DFT results

| compound | system | theory | d<sub>TS</sub>(Rh-C), breaking bond [Å] | abs(ν<sub>imag</sub>) at the TS, rigid slab [1/cm] | q<sub>Bader</sub>(ads) at the TS [e] | ZPE(TS) − ZPE(reactant state) [eV] |
|---|---|---|---|---|---|---|
| Rh(cyclo[CCHCHCHCH])(cod)* → Rh(cod)* + cyclo[CCHCHCHCH]* on Rh(111) | cod: 1,5-cyclooctadiene | rev-vdW-DF2 | 3.29 | 41 | -0.06 | -0.04 |